We ran HISS on Mg4CoPt3Sb4 (P-43m, cubic) and found that its computed bandgap is 0.00 eV. We ran HSE06 hybrid DFT on La3ZrO (Pm-3m, cubic) and found that its computed bandgap is 0.00 eV. When ScNi2In (Immm, orthorhombic) is calculated with HSE06 hybrid DFT, the computed bandgap is 0.00 eV. We ran HSE06 hybrid DFT on MgSnP2 (I-42d) and found that its computed bandgap is 2.13 eV.